Simulation summary

According to HISS, MgScPtZn [F-43m] has a bulk modulus of 103 GPa.
At the PET-OMat-S (machine-learned potential) level, Rb2K2CdP2 [R-3m] shows a bulk modulus of 14 GPa.
At the PBEsol level, TaNbMo₆ intermetallic [Amm2] shows a bulk modulus of 261 GPa.
At the PET-OMat-S (machine-learned potential) level, InAl3PSb3 [R3m] shows a bulk modulus of 51 GPa.
According to PBEsol, NiAuSn₄ intermetallic [P4/mmm] has a bulk modulus of 85 GPa.
According to PBEsol, Ca₂CoPt₃ intermetallic [R-3m] (remark: not the ground state) has a bulk modulus of 129 GPa.
At the MACE-MPA-0 (machine-learned potential) level, Ba₃SrTa₂S₉ (barium strontium tantalum sulfide) [P-3m1] shows a bulk modulus of 46 GPa.
According to HSE06, SrPb₂Bi intermetallic [P4/mmm] has a bulk modulus of 39 GPa.
At the PBEsol level, SrIrFeB₂ (strontium iridium iron boride) [I-4m2] shows a bulk modulus of 95 GPa.
According to MACE-MPA-0+D3(BJ) (machine-learned potential), InSb3STe5 [Pm] has a bulk modulus of 30 GPa.
According to PET-OMat-S (machine-learned potential), LaRhNiZn intermetallic [R3m] has a bulk modulus of 63 GPa.
At the PBEsol level, AgGa3 [P4/mmm] shows a bulk modulus of 72 GPa.
At the HSE06 level, WPt intermetallic [Pmma] shows a bulk modulus of 332 GPa.
According to PBEsol, TaNiAl [Imma] has a bulk modulus of 203 GPa.
According to PET-OMAD-S (machine-learned potential), Ga₂PSb [C2/m] (remark: doubtful) has a bulk modulus of 70 GPa.
At the PET-OMat-S (machine-learned potential) level, Ta₂Nb₂CN [P3m1] shows a bulk modulus of 229 GPa.